DFT results

r²SCAN predicts that a germanium-for-arsenic substitution (Ge$_\text{As}$) in barium tantalum ruthenium arsenide BaTaRuAs$_2$ (space group I$\bar{4}$m2, No. 119) (1 in 10) has a N(E) within ~0.4 eV of E$_F$ of 0.458 states/eV per atom. PET-OMat-S (machine-learned potential) gives a neutral molybdenum vacancy (V$_\text{Mo}$) in intermetallic WMo$_2$Ru$_3$ (space group P$\bar{6}$m2, No. 187) (54-atom cell, from the pure elements) an E$_{form}$ of 2.2 eV. r²SCAN gives the scandium gallium indium oxide ScGa$_2$InO$_6$ (space group C2/c, No. 15) a mean atomic volume of 12 Å3/atom. r²SCAN+rVV10 predicts that the (101) face of L10 VRh (10.8 Å film) (remark: doubtful: the cells may differ in a second way, such as a distortion that only some of them made, so their differences needn't come from the stated change) has a work function φ of 4.6 eV. GGA-PBEsol gives an iridium-for-niobium substitution (Ir$_\text{Nb}$) in a sheet of palladium niobium telluride PdNb$_2$Te$_6$ (1 in 6) a substitutional energy of 1.8 eV. r²SCAN gives a carbon-for-nitrogen substitution (C$_\text{N}$) (next to 3 Hf and 3 Zr) in hafnium zirconium niobium nitride HfZr$_2$NbN$_4$ (space group R$\bar{3}$m, No. 166) (25% C) an a of 3.229 Å, a cell length c of 31.44 Å, an avg. dopant–NN distance (6 neighbors) of 2.282 Å and a ΔV$_{atom}$/V$_{atom}$ of 2.054 %. r²SCAN gives the (100) face of Cs$_2$SnBr$_4$I$_2$ (space group I4/mmm, No. 139) (15.9 Å film) an EA of 5.2 eV. rVV10 gives a sheet of ScInS3 (space group P21/m) (2 layers) a cleaving energy of 0.3 J m-2.